otherwise H-covered Si(001)-2×1, with its top two layers of Ge, reaction Cl* + H* → HCl(g) (recombinative desorption) at neighbouring atoms of two dimers in one row (Ge-Cl and Ge-H), cell cross-section 2.36 nm² parallel to the surface; HSE06-D3(BJ)//r2SCAN+rVV10 (remark: not checked against measurements); energy change of reaction, final state = separated products 2.41 eV; ΔE(ads. products), pre-desorption reaction energy 2.04 eV; energy of desorption of the gaseous product 0.37 eV
post-reaction complex of the ligand exchange MoCl5 + AlI3 → MoCl4I + AlClI2 in the gas phase, spin multiplicity 2; ωB97X-D3(BJ); r(Al–Cl) for the bond made in the reaction 2.22 Å; Mayer bond order of the Al–Cl bond formed in the reaction 0.74
LuPtSn (P-62m), r2SCAN structure; r2SCAN + Boltzmann transport with a constant mean free path (remark: this method missed its lab check; so anisotropic that a polycrystal's value can lie far from the mean); initial slope dρ_H/dB of the ordinary Hall resistivity for B ∥ a at 295 K (negative if electron-like) 3.48 ×10⁻¹⁰ m³/C; low-field ordinary Hall coefficient RH at 295 K for B ∥ c 28.1 ×10⁻¹⁰ m³/C; orientationally averaged weak-field ordinary Hall coefficient at 295 K 11.7 ×10⁻¹⁰ m³/C
trisilylamine adsorbed on Ir(111), with a quarter layer of O in fcc hollows (2×2), coverage 0.98 per nm², reacted: split into Si3NH4 (on Ir and O) and 5 × H (on Ir), 5 Si-H bonds opened; vdW-DF2 (remark: not checked against measurements; other products may be lower); ΔE_ads, reactive, from the gas phase (exothermic < 0) -3.02 eV
pseudomorphic V/c-TaN(100) with a clean substrate surface; rev-vdW-DF2 (remark: the same calculation in r2SCAN+rVV10 missed its lab check on wetting; depends on the slab's thickness, as the crystal is unstable; a soft, vacancy-free slab, unlike the real crystal; the slab's layers can slide, which moves energies by 0.2 eV); energy cost per film atom of growing monolayer 1 from strain-free bulk metal (negative when wetting is favoured) 0.59 eV; incremental formation energy per atom of layer 2 vs. unstrained bulk metal -0.62 eV; difference in surface energy between the 1 ML-covered and clean substrate, film atoms referenced to the bulk metal 0.98 J m-2
InN(0001):H, reaction GaCl(g) → GaCl* (adsorption of a growth species), fractional H surface coverage 0.75, slab supercell with 1.30 nm² surface area per side; RPBE//r2SCAN+rVV10 (remark: not checked against measurements); ΔE_ads (negative when energetically favorable) -0.66 eV
HfSn (P213), r2SCAN structure; LAK (remark: the lattice has imaginary phonons at 295 K in one or more functionals); ρ₀ × λ, isotropic constant electron mean free path 15.2 ×10⁻¹⁶ Ω m²
reduced-density amorphous SiO2, one H2O molecule, site of lowest insertion energy in one supercell, nearest atom of the unperturbed glass 2.99 Å from its center, tightest contact H–O 2.39 Å, thermal motion neglected; r2SCAN+rVV10 (remark: the glass is a bond-switching model); highest harmonic frequency of the guest (host atoms fixed) 3830 1/cm; ω_harm of the guest (2nd highest mode, fixed host) 3740 1/cm; 3rd highest guest harmonic frequency in the frozen-host approximation 1610 1/cm; 4th highest harmonic normal-mode frequency of the gas species with the glass network fixed 360 1/cm; 5th highest harmonic normal-mode frequency of the gas species with the glass network fixed 310 1/cm; 6th highest harmonic normal-mode frequency of the gas species with the glass network fixed 260 1/cm
m-HfO2, Se replacing O, O site in a shell of 3 Hf, mean radius 2.08 Å, charge states +2 and +1 with net moments of 0 μB and 1 μB respectively; HISS (remark: it has rearranged away from the named sites; one charge is never the lowest (negative U); such values missed their lab check); energy released on relaxing charge state +2 from the equilibrium geometry of charge state +1 to its own 2.20 eV; S (q = +2, from the q = +1 geometry) 56; ħω_eff, charge state q = +2, along the +2/+1 configuration coordinate 36 meV; energy released on relaxing charge state +1 from the equilibrium geometry of charge state +2 to its own 2.23 eV; S (q = +1, from the q = +2 geometry) 90; ħω_eff, charge state q = +1, along the +2/+1 configuration coordinate 22 meV
amorphous multicomponent oxide with In, Ga and Zn cations in a mole ratio of 1:3:2, O atom (bonded to 2 In, 1 Ga and 1 Zn; 3.37 Å from the defect) at an O vacancy (charge +2; the missing O was bonded to 1 In, 1 Ga and 1 Zn; nearest metals Zn at 2.4 Å, In at 2.9 Å, Ga at 3.2 Å, Ga at 3.3 Å and Ga at 3.4 Å); LAK on r2SCAN geometries (remark: such values missed their lab check; a learned potential made the glass); ¹⁷O quadrupole coupling constant (C_Q) 3.06 MHz
gas-phase reaction Hf(CH3O)3Cp + SiH3OH → Hf(OSiH3)(CH3O)2Cp + CH3OH, second reactant: a molecular model of a lone silanol, in its smallest model; surface modeled: silica; transition-state theory with Eckart tunneling on PW6B95-D3(BJ)//ωB97X-D3(BJ) (remark: not checked against measurements; overstated, as the saddle lies below the reactants); log10(k∞/cm³ molecule⁻¹ s⁻¹) at 100 °C -13.4; log10(k∞/cm³ molecule⁻¹ s⁻¹) at 200 °C -13.9; log10(k∞/cm³ molecule⁻¹ s⁻¹) at 300 °C -14.2; log10(k∞/cm³ molecule⁻¹ s⁻¹) at 400 °C -14.4
the reaction Al(CH3CH(CH2)CH3)3Cl* + Ti(N(CH3)2)2Cl* → Ti(CH3CH(CH2)CH3)(N(CH3)2)2Cl* + Al(CH3CH(CH2)CH3)2Cl* on Al-terminated γ-TiAl(110); harmonic transition-state theory on RPBE//rev-vdW-DF2 (remark: may include the slab's own magnetism; a lower minimum lies just before the saddle); log10 of the site-normalized forward rate constant in s⁻¹ at unit coverages, 200 °C -9.7; log10 of the site-normalized forward rate constant in s⁻¹ at unit coverages, 300 °C -6.0; log10 of the site-normalized forward rate constant in s⁻¹ at unit coverages, 400 °C -3.3